We ran r2SCAN-D4//ωB97X-D3(BJ) on the gas-phase dissociative electron attachment e⁻ + MgCp(vinyl) → Mg(vinyl) + Cp⁻ (remark: not checked against measurements) and found that its reaction threshold energy from thermochemistry at 0 K is 1.79 eV.

We ran B2GP-PLYP-D3(BJ)//ωB97X-D3(BJ) on the gas-phase dissociative electron attachment e⁻ + CoCp(thf) → Co(thf)⁻ (as loosely held pieces) + Cp (thf: tetrahydrofuran) (remark: not checked against measurements) and found that its reaction threshold energy from thermochemistry at 0 K is 3.01 eV.

When the gas-phase dissociative electron attachment e⁻ + AlCl2(OSiMe3) → AlCl2 + OSiMe3⁻ is calculated with CCSD(T)//ωB97X-D3(BJ) (remark: not checked against measurements), the reaction threshold energy from thermochemistry at 0 K is 2.79 eV.